Q: What does HSE06 give for free-standing 2H-WSe₂ monolayer containing Cr_W beside V_Se (remark: not checked against measurements)?
A: The binding energy (positive if they attract) (between neutral defects) is 0.36 eV.

Q: What does r²SCAN+rVV10 give for a vacancy of W beside an adatom of H in free-standing monolayer 2H-WS2 (remark: not checked against measurements)?
A: The binding energy (positive if they attract) (between neutral defects) is 2.35 eV.

Q: What does rev-vdW-DF2 give for W_Mo + H adatom pair in a suspended 2H-MoS₂ monolayer (remark: not checked against measurements)?
A: The binding energy (positive if they attract) (between neutral defects) is 0.00 eV.